Simulation summary

LAK on r²SCAN geometries gives an O atom (bonded to 1 In and 3 Zn at 1.97 to 2.11 Å) in amorphous In-Zn oxide (In:Zn = 1:1) (defect-free, quenched sample 6) (remark: such values missed their lab check; a learned potential made the glass; the sign means little, as η is near 1) a ¹⁷O quadrupole coupling constant (C_Q) of 2.32 MHz.
HSE06 on r²SCAN geometries gives an O atom (bonded to 2 Ga and 1 Zn; 3.69 Å from the defect) at interstitial H (charge +1; as a hydroxyl; nearest metals Ga at 2.5 Å, Ga at 2.5 Å, Zn at 2.9 Å, In at 3.0 Å and In at 3.9 Å) in amorphous InGaZnO_x (In/Ga/Zn molar ratio 1/2/1) (remark: such values missed their lab check; a learned potential made the glass) a ¹⁷O quadrupole coupling constant (C_Q) of 5.39 MHz.
DFT-r2SCAN predicts that an O atom (bonded to 2 Ga and 1 Zn; 3.22 Å from the defect) at an O vacancy (charge 0; the missing O was bonded to 3 Ga; nearest metals Ga at 1.5 Å, Ga at 1.5 Å, Ga at 2.0 Å, Ga at 3.2 Å and Zn at 3.3 Å) in amorphous Ga-Zn-O with Ga:Zn = 5:1 (remark: such values missed their lab check; a learned potential made the glass) has a ¹⁷O quadrupole coupling constant (C_Q) of -4.91 MHz and an asymmetry parameter of the nuclear quadrupole interaction of 0.79.
LAK on r²SCAN geometries predicts that an O atom (bonded to 1 In, 1 Ga and 1 Zn at 1.86 to 2.10 Å) in amorphous In-Ga-Zn oxide (In:Ga:Zn = 2:3:1) (defect-free, quenched sample 8) (remark: such values missed their lab check; a learned potential made the glass) has a ¹⁷O quadrupole coupling constant (C_Q) of 4.38 MHz.